First-principles data

Ga₂AsP with a thickness of 0.9 µm and a doping concentration of 1 × 10¹⁵ cm⁻³ by golden-rule ionisation rates on PBE orbitals with energies matched to HSE06 => electrons' ionisation threshold 3.38 eV
Al₃InP₄ with a thickness of 0.7 µm and a doping concentration of 1 × 10¹⁵ cm⁻³ by golden-rule ionisation rates on PBE orbitals with energies matched to HSE06 => electrons' ionisation threshold 3.80 eV
GaAs with a thickness of 1 µm and a doping concentration of 1 × 10¹⁵ cm⁻³ by golden-rule ionisation rates on PBE orbitals with energies matched to HSE06 => electrons' ionisation threshold 3.29 eV
1.65 µm of Al3GaAs4, doped to 1e15 cm⁻³ by golden-rule ionisation rates on PBE orbitals with energies matched to HSE06 => electrons' ionisation threshold 3.50 eV